Calculations on Na4RaP2 in R-3m (-1% uniaxial strain along [1-100]) with hybrid DFT (HSE06) yield a lowest optical phonon at the zone centre (negative if imaginary) of 56.14 cm⁻¹.
Calculations on Hf2Ti2O in P4/mmm (+1% uniaxial strain along [110]) with PBEsol+U yield a volume of 16 Å³ per atom.
With DFT-PBEsol, we obtain for Nb2KRbO6 in No. 160 a bulk modulus of 117 GPa.
With MS2, we obtain for TiTaAlN in P-6m2 a formation energy of -1.0 eV per atom.
Calculations on Hf4TiS6Se4 in P3m1 (+0.5% uniaxial strain along [1-100]) with CAM-B3LYP yield a calculated smallest direct gap of 3.432 eV.
Calculations on PdPtGe4 in No. 123 with DFT-PBEsol yield a density of states within about 0.2 eV of the Fermi level of 0.400 states/eV per atom.
Calculations on L12 Pt3Sn in Pm-3m with sX-LDA yield a density of states within about 0.2 eV of the Fermi level of 0.148 states/eV per atom.
With DFT (r2SCAN), we obtain for VW3CN in No. 44 (+3% equibiaxial strain in (010)) a lattice constant a of 4.342 Å, a lattice constant b of 4.202 Å, a lattice constant c of 8.104 Å, a density of 14.11 g/cm³, a mean distance to the nearest neighbour of 2.101 Å and a shortest distance from C to its first shell of neighbours of 2.109 Å.